Calculated properties

KNiFeF6 (Pmmm) by PBE0 => Eg^PBE0 4.64 eV
CsRbAu2 (C2/c) by PBE0 => Eg^PBE0 2.24 eV
CoS2O7 (C2) by PBE0 => Eg^PBE0 5.70 eV
MnPF6 (R-3) by PBE0 => Eg^PBE0 2.93 eV
MnB2O4 (I-4) by PBE0 => Eg^PBE0 6.65 eV
FeF3 (P6322) by PBE0 => Eg^PBE0 6.06 eV